- the gas-phase reaction Cu(nacnac)(vtms) → Cu(nacnac) + SiMe3(vinyl), nacnac: N,N'-dimethyl-2,4-pentanediiminato, vtms: vinyltrimethylsilane: a collision-limit estimate on PBE0-D3(BJ) (remark: not checked against measurements) maximum possible log10 k∞ at 200 °C, k∞ in s⁻¹ 3.8, maximum possible log10 k∞ at 300 °C, k∞ in s⁻¹ 6.6, maximum possible log10 k∞ at 400 °C, k∞ in s⁻¹ 8.6
- the gas-phase reaction GeMe3Br → GeMe3 + Br: a collision-limit estimate on PBE0-D3(BJ) (remark: not checked against measurements) maximum possible log10 k∞ at 200 °C, k∞ in s⁻¹ -24.3, maximum possible log10 k∞ at 300 °C, k∞ in s⁻¹ -17.2, maximum possible log10 k∞ at 400 °C, k∞ in s⁻¹ -12.2
- the gas-phase reaction SiMe3(Me-amd) → SiMe2(Me-amd) + Me, Me-amd: N,N'-dimethylacetamidinato: a collision-limit estimate on r²SCAN-D4//PBE0-D3(BJ) (remark: not checked against measurements) maximum possible log10 k∞ at 200 °C, k∞ in s⁻¹ -17.3, maximum possible log10 k∞ at 300 °C, k∞ in s⁻¹ -11.0, maximum possible log10 k∞ at 400 °C, k∞ in s⁻¹ -6.6
- the gas-phase reaction Cu(hfac)2(NCMe) → Cu(hfac)2 + MeCN, NCMe: acetonitrile, hfac: hexafluoroacetylacetonato: a collision-limit estimate on ωB97M(2)//PBE0-D3(BJ) (remark: not checked against measurements) maximum possible log10 k∞ at 200 °C, k∞ in s⁻¹ 12.3
- gas-phase reaction InF3 → InF2 + F: a collision-limit estimate on ωB97M-V//PBE0-D3(BJ) (remark: not checked against measurements) maximum possible log10 k∞ at 200 °C, k∞ in s⁻¹ -29.6, maximum possible log10 k∞ at 300 °C, k∞ in s⁻¹ -21.4, maximum possible log10 k∞ at 400 °C, k∞ in s⁻¹ -15.7
- the gas-phase reaction Mn(CO)4 → Mn(CO)3 + CO: a collision-limit estimate on r²SCAN-D4//PBE0-D3(BJ) (remark: not checked against measurements; the functionals disagree widely; a ground state's spin is unsure) maximum possible log10 k∞ at 200 °C, k∞ in s⁻¹ 1.0, maximum possible log10 k∞ at 300 °C, k∞ in s⁻¹ 4.2, maximum possible log10 k∞ at 400 °C, k∞ in s⁻¹ 6.4
- gas-phase reaction W(CO)5(N2) → W(CO)4(N2) + CO: a collision-limit estimate on PBE0-D3(BJ) (remark: not checked against measurements) maximum possible log10 k∞ at 200 °C, k∞ in s⁻¹ -2.8, maximum possible log10 k∞ at 300 °C, k∞ in s⁻¹ 0.9, maximum possible log10 k∞ at 400 °C, k∞ in s⁻¹ 3.5
- gas-phase reaction BiMe2(iPr) → BiMe2 + iPr: a collision-limit estimate on r²SCAN-D4//PBE0-D3(BJ) (remark: not checked against measurements) maximum possible log10 k∞ at 200 °C, k∞ in s⁻¹ 1.4, maximum possible log10 k∞ at 300 °C, k∞ in s⁻¹ 4.5, maximum possible log10 k∞ at 400 °C, k∞ in s⁻¹ 6.8
- gas-phase reaction TeH(OtBu) → TeH + OtBu: a collision-limit estimate on ωB97M-V//PBE0-D3(BJ) (remark: not checked against measurements; spin-orbit coupling is treated only roughly) maximum possible log10 k∞ at 200 °C, k∞ in s⁻¹ -4.5, maximum possible log10 k∞ at 300 °C, k∞ in s⁻¹ -0.6, maximum possible log10 k∞ at 400 °C, k∞ in s⁻¹ 2.0
- the gas-phase reaction [ZnHEt]2 → 2 ZnHEt: a collision-limit estimate on CCSD(T)//PBE0-D3(BJ) (remark: not checked against measurements) maximum possible log10 k∞ at 200 °C, k∞ in s⁻¹ 12.7
- the gas-phase reaction LuBr3 → LuBr2 + Br: a collision-limit estimate on r²SCAN-D4//PBE0-D3(BJ) (remark: not checked against measurements) maximum possible log10 k∞ at 200 °C, k∞ in s⁻¹ -32.2, maximum possible log10 k∞ at 300 °C, k∞ in s⁻¹ -23.6, maximum possible log10 k∞ at 400 °C, k∞ in s⁻¹ -17.5
- the gas-phase reaction Al(NMe2)(OiPr)2 → Al(OiPr)2 + NMe2: a collision-limit estimate on CCSD(T)//PBE0-D3(BJ) (remark: not checked against measurements) maximum possible log10 k∞ at 200 °C, k∞ in s⁻¹ -23.2, maximum possible log10 k∞ at 300 °C, k∞ in s⁻¹ -15.7, maximum possible log10 k∞ at 400 °C, k∞ in s⁻¹ -10.4
- gas-phase reaction Ru(C4H6)(CO)3 → Ru(CO)3 + butadiene, C4H6: butadiene: a collision-limit estimate on PBE0-D3(BJ) (remark: not checked against measurements) maximum possible log10 k∞ at 200 °C, k∞ in s⁻¹ -9.5, maximum possible log10 k∞ at 300 °C, k∞ in s⁻¹ -4.2, maximum possible log10 k∞ at 400 °C, k∞ in s⁻¹ -0.6
- the gas-phase reaction BiMe2(NHtBu) → BiMe2 + NHtBu: a collision-limit estimate on CCSD(T)//PBE0-D3(BJ) (remark: not checked against measurements) maximum possible log10 k∞ at 200 °C, k∞ in s⁻¹ -4.2, maximum possible log10 k∞ at 300 °C, k∞ in s⁻¹ -0.1, maximum possible log10 k∞ at 400 °C, k∞ in s⁻¹ 2.8
- gas-phase reaction AlCl2(dmae) → AlCl2 + dmae, dmae: 2-dimethylaminoethoxo: a collision-limit estimate on ωB97M-V//PBE0-D3(BJ) (remark: not checked against measurements) maximum possible log10 k∞ at 200 °C, k∞ in s⁻¹ -45.7, maximum possible log10 k∞ at 300 °C, k∞ in s⁻¹ -34.1, maximum possible log10 k∞ at 400 °C, k∞ in s⁻¹ -25.9
- gas-phase reaction WO(NMe2)4 → WO(NMe2)3 + NMe2: a collision-limit estimate on ωB97M(2)//PBE0-D3(BJ) (remark: not checked against measurements) maximum possible log10 k∞ at 200 °C, k∞ in s⁻¹ -4.8, maximum possible log10 k∞ at 300 °C, k∞ in s⁻¹ -0.5, maximum possible log10 k∞ at 400 °C, k∞ in s⁻¹ 2.6
- gas-phase reaction CdBr2 → CdBr + Br: a collision-limit estimate on PBE0-D3(BJ) (remark: not checked against measurements) maximum possible log10 k∞ at 200 °C, k∞ in s⁻¹ -19.3, maximum possible log10 k∞ at 300 °C, k∞ in s⁻¹ -13.0, maximum possible log10 k∞ at 400 °C, k∞ in s⁻¹ -8.5
- gas-phase reaction Co(CO)2(NO)(NH3) → Co(CO)(NO)(NH3) + CO: a collision-limit estimate on ωB97M-V//PBE0-D3(BJ) (remark: not checked against measurements; the functionals disagree widely; spin-contaminated) maximum possible log10 k∞ at 200 °C, k∞ in s⁻¹ 7.3, maximum possible log10 k∞ at 300 °C, k∞ in s⁻¹ 9.1, maximum possible log10 k∞ at 400 °C, k∞ in s⁻¹ 10.4
- gas-phase reaction Sn(OMe)2 → Sn(OMe) + OMe: a collision-limit estimate on ωB97M(2)//PBE0-D3(BJ) (remark: not checked against measurements) maximum possible log10 k∞ at 200 °C, k∞ in s⁻¹ -19.9, maximum possible log10 k∞ at 300 °C, k∞ in s⁻¹ -13.2, maximum possible log10 k∞ at 400 °C, k∞ in s⁻¹ -8.5
- gas-phase reaction BBr3(OMe2) → BBr3 + Me2O: a collision-limit estimate on r²SCAN-D4//PBE0-D3(BJ) (remark: not checked against measurements; at the collision or kT/h limit) maximum possible log10 k∞ at 200 °C, k∞ in s⁻¹ 13.0, maximum possible log10 k∞ at 300 °C, k∞ in s⁻¹ 13.1
- gas-phase reaction [La(OiPr)3]2 → 2 La(OiPr)3: a collision-limit estimate on PBE0-D3(BJ) (remark: not checked against measurements) maximum possible log10 k∞ at 200 °C, k∞ in s⁻¹ -2.3, maximum possible log10 k∞ at 300 °C, k∞ in s⁻¹ 2.0, maximum possible log10 k∞ at 400 °C, k∞ in s⁻¹ 5.0
- the gas-phase reaction Ti(SiH3)(OMe)3 → Ti(OMe)3 + SiH3: a collision-limit estimate on CCSD(T)//PBE0-D3(BJ) (remark: not checked against measurements) maximum possible log10 k∞ at 200 °C, k∞ in s⁻¹ -3.0, maximum possible log10 k∞ at 300 °C, k∞ in s⁻¹ 1.1, maximum possible log10 k∞ at 400 °C, k∞ in s⁻¹ 3.9
- gas-phase reaction AsCl2(SMe) → AsCl2 + SMe: a collision-limit estimate on CCSD(T)//PBE0-D3(BJ) (remark: not checked against measurements) maximum possible log10 k∞ at 200 °C, k∞ in s⁻¹ -7.6, maximum possible log10 k∞ at 300 °C, k∞ in s⁻¹ -3.1, maximum possible log10 k∞ at 400 °C, k∞ in s⁻¹ 0.1
- gas-phase reaction Zn(SH)2 → Zn(SH) + SH: a collision-limit estimate on PBE0-D3(BJ) (remark: not checked against measurements) maximum possible log10 k∞ at 200 °C, k∞ in s⁻¹ -20.4, maximum possible log10 k∞ at 300 °C, k∞ in s⁻¹ -13.8, maximum possible log10 k∞ at 400 °C, k∞ in s⁻¹ -9.1